## YIr3B2 (space group No. 191), S incorporated on the B sublattice (SB), sublattice concentration 1/12
vdW-DF-C09 results
density of states within about 0.4 eV of the Fermi level: 0.334 states/eV per atom

## SrBiSe2F (space group P4/nmm), sheet, 1 layer
r²SCAN+D4 results
ionization potential: 5.3 eV